Computed values

BaAl₂Se₂Te₂ (space group Cccm, No. 66), uniaxially strained by -1% along [100] by DD-r²SCANH+SOC -> theoretical energy gap 3.40 eV
Au₆In (space group P4/mmm, No. 123) by HSE -> theoretical energy gap 0.00 eV